Calculated properties

[r²SCAN+rVV10] K5USe5 in C2/m: cell volume per atom = 34.3 Å³ per atom